formula & symmetry & theory & absorption cross section per particle volume (C_abs/V) for a small sphere immersed in water, 400 to 700 nm [μm²/μm³] & absorption cross section per particle volume (C_abs/V) for a small sphere immersed in water, 700 to 1350 nm [μm²/μm³] \\
\hline
Ba2AuGe & P21/m & r2SCAN & 22 & 6.8 \\
monoclinic Zr2AlGe & P21/m & r2SCAN & 14 & 6.1 \\
tetragonal V2B & I4/mcm & r2SCAN & 10 & 3.7 \\
orthorhombic Sc2Mg3Cu2 & Cmmm & r2SCAN & 23 & 3.2 \\
CuInZrTeSe2 & Cmcm & r2SCAN+rVV10 & 12 & 1.7 \\
monoclinic Ca8RhAu2 & C2/m & r2SCAN & 43 & 8.1 \\
monoclinic AgCuSe & C2/m & r2SCAN & 9.3 & 2.7 \\
tetragonal Sr4NTe2 & I4/mmm & r2SCAN+rVV10 & 5.2 & 22 \\
monoclinic Sc6AuAs2Se3 & C2/m & r2SCAN & 18 & 12 \\
G-phase Ti6Ni16Ge7 & - & r2SCAN & 13 & 4.8 \\
cubic Sc4P3S & Pm-3m & r2SCAN & 13 & 10 \\
ScIrGa2 & P21/m & r2SCAN & 18 & 5.6 \\
Sc2Mg2InGa & P-6m2 & r2SCAN & 16 & 5.6 \\
ScCo2Al10 & Cmcm & r2SCAN & 9.5 & 3.3 \\
HfWGa & Pmmn & r2SCAN & 12 & 5.6 \\
CaScNi2P2 & P-3m1 & r2SCAN & 23 & 7.7 \\
tetragonal BaLaRuIn2 & P4/mmm & r2SCAN & 14 & 7.3 \\
tetragonal Sr2PdZn4Ge3 & P-4m2 & r2SCAN & 12 & 7.4 \\
tetragonal Nb4Rh5In & P4/mmm & r2SCAN & 11 & 4.7 \\
hexagonal Cr4GeSiC2 & P-6m2 & r2SCAN & 13 & 4.4 \\
trigonal TiF & P3m1 & r2SCAN+U+rVV10 & 17 & 3.6 \\
orthorhombic YMnCo & Imma & r2SCAN & 16 & 4.5 \\
monoclinic Pd8ZnIn2 & C2/m & r2SCAN & 20 & 5.1 \\
monoclinic Sc4GeAs2P & P2/m & r2SCAN & 14 & 9.1 \\